First-principles data

Task: estimate the rev-vdW-DF2 result for the formation of COOH* and H* from HCOOH* on the Ru(10-15) slab with EtCp preadsorbed at a surface density of 1.8 nm⁻² (lateral cell area: 1.69 nm²) (remark: not checked against measurements; an adsorbed state may be short-lived).
Answer: ΔEr (each adsorbed species calculated separately) -0.67 eV